Compound; Case; Theory; Remark; Result
α-cristobalite SiO2(101) with 4.9 single silanols per nm²; "band of the Si-O stretch of OH bonded to Si (the lower in wavenumber of 2 such; 2 modes per cell) at the reacting site after the step O-Ru(C5H5)(CO)2* + H2O → O-Ru(OH)(CO)2* + CpH (earlier: RuCpEt(CO)2 binds at O-H and loses Et as C2H6), 1.6 nm² cell"; rev-vdW-DF2; the product may have lower forms; d_avg of the bonds involved in the stretching mode 1.639 Å
β-Si3N4(0001) with surface densities of 6.0 nm⁻² for NH2 and 6.0 nm⁻² for NH; "band of the Si-N stretch of NH2 bonded to Si (mixed with the motion of the slab's own bonds; the higher in wavenumber of 2 such; 2 modes per cell) at the reacting site after the step Ru(chd)(CO)3 → Ru(chd)(CO)2* + CO (chd = 1,3-cyclohexadiene), computational cell 1.5 nm² in area"; rev-vdW-DF2; the product may have lower forms; d_avg of the bonds involved in the stretching mode 1.724 Å
amorphous InGaZnO4 with 6.9 OH per nm²; band of the symmetric C-H stretch of CH3 bonded to C (3 modes per cell) at the reacting site before the step O-H* + O-SiH2(NHtBu)* → (O)2SiH2* + tBuNH2 (earlier: SiH2(NHtBu)2 binds at O-H and loses NHtBu as tBuNH2), 1.2 nm² cell; r2SCAN+rVV10; one small patch, and a learned potential made the glass; "d_avg of the bonds involved in the stretching mode 1.095 Å; bond-parallel Cartesian force constant k∥ between the two bonded atoms 29.3 eV/Å²"
pristine Ir(111); band of the symmetric Ru-C stretch of CH bonded to two C and Ru (one mode per cell) at the reacting site after the step Ru(EtCp)2 → C14H17Ru* + H* (Ru(EtCp)2 dissociates at a C-H bond of an ethyl's CH3), computational cell 1.0 nm² in area; r2SCAN+rVV10; the product may have lower forms; "d_avg of the bonds involved in the stretching mode 2.180 Å; bond-parallel Cartesian force constant k∥ between the two bonded atoms 6.3 eV/Å²; portion of the band attributable to the stated motion 52 %"
hydroxylated m-HfO2(-111) surface (OH coverage: 2.3 nm⁻² terminal, 2.3 nm⁻² bridging); "band of the symmetric C-H stretch of CH2 bonded to two C (mixed with the symmetric C-H stretch of CH3 bonded to C; one mode per cell) at the reacting site after the step O-H* + Si(nPr)Cl3 → O-Si(nPr)Cl2* + HCl, computational cell 1.3 nm² in area"; r2SCAN+rVV10; the product may have lower forms; "d_avg of the bonds involved in the stretching mode 1.096 Å; bond-parallel Cartesian force constant k∥ between the two bonded atoms 28.8 eV/Å²; portion of the band attributable to the stated motion 67 %"
Si(100)-2×1 saturated with one OH and one H per dimer (OH groups aligned on one side of the row); "band of the N-C stretch of CH3 bonded to N (mixed with the N-C stretch of CH2 bonded to C and N; C-C stretch of CH3 bonded to C; the higher in wavenumber of 2 such; one mode per cell) at the reacting site after the step O-H* + Hf(NEtMe)4 → O-Hf(NEtMe)3* + HNEtMe, computational cell 1.2 nm² in area"; r2SCAN+rVV10; the product may have lower forms; "d_avg of the bonds involved in the stretching mode 1.455 Å; bond-parallel Cartesian force constant k∥ between the two bonded atoms 19.1 eV/Å²; portion of the band attributable to the stated motion 39 %"
bare Ru(0001); band of the antisymmetric Si-Cl stretch of Cl bonded to Ru and Si (one mode per cell) at the reacting site after the step SiCl4 → SiCl3* + Cl*, 1.0 nm² cell; r2SCAN+rVV10; the product may have lower forms; "d_avg of the bonds involved in the stretching mode 2.177 Å; bond-parallel Cartesian force constant k∥ between the two bonded atoms 6.4 eV/Å²"
hydroxyl-covered (0001) face of alpha-Al2O3 with 15.3 bridged OH groups/nm²; "band of the C-O stretch of CO bonded to Ru (the lower in wavenumber of 2 such; one mode per cell) at the reacting site after the step Ru(chd)(CO)3 → Ru(chd)(CO)2* + CO (chd = 1,3-cyclohexadiene), computational cell 1.4 nm² in area"; rev-vdW-DF2; the product may have lower forms; d_avg of the bonds involved in the stretching mode 1.168 Å